formula	symmetry	case	method	remark	result	lab value
(10-10) CaTaN2 surface	R-3m	thickness t = 5.4 Å	DFT (r2SCAN)	-	DOS within ~0.2 eV of EF 0.298 states/eV per atom	-
(100) Ag4Zn5 surface	I4/mmm	thickness t = 12.4 Å	hybrid DFT (HSE06)	doubtful: it includes the strain energy of another functional's geometry	surface formation energy 0.99 J/m2	-
silicon carbide (SiC)	R3m	ultrathin sheet, 2-layer stack	r2SCAN+rVV10	doubtful	conduction band minimum below the vacuum level 2.64 eV	SiC (phase not stated): electron affinity 4 eV
La2RuSi	R3m	(11-20) surface, 6.3 Å film	optB88-vdW	-	DOS within ~0.2 eV of EF 0.869 states/eV per atom	-
Cr7NiMo8B8	Cm	-	DFT (r2SCAN)	-	DOS within ~0.4 eV of EF 0.674 states/eV per atom; energy of mixing ΔE_mix (reference states: CrMoB and NiMoB, both in space group P4/nbm) 7.763 meV per atom	-
(100) Sn5Se5S surface	C2/m	thickness t = 6.1 Å	DFT-LDA	-	DOS within ~0.2 eV of EF 0.707 states/eV per atom	-
(10-10) ScCu3Ga2 surface	P6_3/mmc	thickness t = 3.6 Å	hybrid DFT (HSE06)	-	theoretical band-gap energy 0.00 eV	-
(001) La2Pd2Au3 surface	C2/m	thickness t = 13.4 Å	r2SCAN+SOC	-	surface formation energy 1.19 J/m2	-
HgSe	Pmmn	(100) surface, 6.5 Å film	DFT (PBEsol)	-	mean NN distance 2.614 angstrom; z_max − z_min of the slab's atomic positions 4.675 angstrom; shortest interatomic contact 2.560 angstrom	-
BaSr3Sn2O8	Cm	-	rigid-ion Morse (force field)	doubtful	atomic volume 15.4 Å3/atom	-
Ti4C2PSe	P-6m2	-	DFT (r2SCAN)	-	DOS within ~0.4 eV of EF 0.410 states/eV per atom	-
MgCd2SSe2	Cm	Te_Se center (site 4 of 4), substitution level 1/12	r2SCAN+D4	doubtful: it includes the strain energy of another functional's geometry	substitutional energy 0.75 eV	-
Pt3Ni	R-3m	-	hybrid DFT (HSE06)	-	theoretical band-gap energy 0.00 eV	-
Zr4WZn3	P4/mmm	Ni substituting for Zn (next to 1 W, 5 Zn and 8 Zr), 1 in 12	hybrid DFT (HSE06)	-	substitutional energy 0.40 eV	-
ScAlSe3	Cmc2_1	-	rev-vdW-DF2	-	atomic volume 23.6 Å3/atom	-
InAlGaP3	Cm	-	DFT (r2SCAN)	-	calculated density 3.781 g/cm³; mean NN distance 2.321 angstrom; unit-cell parameter a 13.42 angstrom; cell length b 3.937 angstrom; unit-cell parameter c 11.29 angstrom; β angle of the conventional unit cell 116.3 degrees	-
CdSbO2F	P2_1/m	ultrathin sheet, 2-layer stack	rVV10	-	valence band maximum below the vacuum level 6.50 eV	-
RuFeTe4	P2/m	S substituting for Te (3-fold site), 1 in 16	PBE0	-	theoretical max. energy gap near EF 1.874 eV; theoretical highest occupied to lowest unoccupied eigenvalue gap 1.874 eV	-
(010) Cd3S2Te surface	Imm2	thickness t = 19.3 Å	r2SCAN+D3(BJ)-ATM+SOC	-	theoretical band-gap energy 1.15 eV	-
(001) ZrAg4 surface	Immm	thickness t = 21.8 Å	hybrid DFT (HSE06)	-	theoretical band-gap energy 0.00 eV	-
Hf2NbSb	P4/mmm	-	BLYP	-	DOS within ~0.4 eV of EF 0.708 states/eV per atom	-
(100) RbMnSe2 surface	I-4m2	thickness t = 7.9 Å	DFT (PBEsol)	-	DOS within ~0.2 eV of EF 0.469 states/eV per atom; spin polarisation near the Fermi level 92.06 %; largest atomic spin magnetic moment 3.762 μB	-
HfFe4Pt	F-43m	vanadium incorporated on the hafnium sublattice, substitution level 1/4	DFT (PBEsol)	doubtful	unit-cell parameter a 6.701 angstrom; mean dopant–neighbour distance over the 16 closest atoms 2.771 angstrom; volume change per atom -2.272 %	-
CaO3	Aea2	-	DFT (PBEsol)	-	electron effective mass m* 1.41 mₑ	-
ordered Sn0.125Ge0.875	Pm	neutral v_Ge center (site 11 of 14), Ge-rich limit, 32-atom supercell	DFT (PBEsol)	-	formation enthalpy 1.61 eV	-
PdPt2NiS8	C2/m	-	N12	doubtful: it includes the strain energy of another functional's geometry	energy of mixing ΔE_mix (reference states: Pt3NiS8 and Pd3NiS8, both in space group R-3m) -0.37 meV per atom	-
BaY2O2	I4/mmm	-	DFT (PBEsol)	-	c33 52.22 GPa; c44 7.45 GPa; Hill-averaged Poisson ratio 0.275	-
K2Zn3O4	C2/c	neutral Zn vacancy (site 1 of 2), 36-atom cell	DFT (r2SCAN)	-	mean radial shift ⟨Δr⟩ of the defect's first neighbours (negative if inward) 0.413 angstrom; largest displacement of a host atom 0.529 angstrom	-
Ba4PtAg2	P-1	neutral v_Ag center, 35 atoms per supercell, pure elements as reference	hybrid DFT (HSE06)	doubtful: it includes the strain energy of another functional's geometry	formation enthalpy 0.53 eV	-
diiron silicide (Fe2Si)	P-3m1	Cu_Fe center (next to 3 Fe and 5 Si), substitution level 1/24	DFT (r2SCAN)	doubtful: it includes the strain energy of another functional's geometry	substitutional energy 0.96 eV	-
aluminum nitride (AlN)	-	-	DFT (r2SCAN)	-	strong-absorption onset (α = 10 μm⁻¹) 6.219 eV; reflectance at 589 nm 12.13 %; index of refraction n for 589 nm light 2.069; imaginary part of the refractive index at 589 nm 0.000; index of refraction n for 193 nm light 2.759; imaginary part of the refractive index at 193 nm 0.176	refractive index 2.15 (wurtzite, 300 K, infrared)
Si7Ge2Sn5	P1	neutral v_Sn center (site 1 of 5), supercell size: 42 atoms	DFT (r2SCAN)	-	mean radial shift ⟨Δr⟩ of the defect's first neighbours (negative if inward) -0.807 angstrom; largest displacement of a host atom 2.571 angstrom	-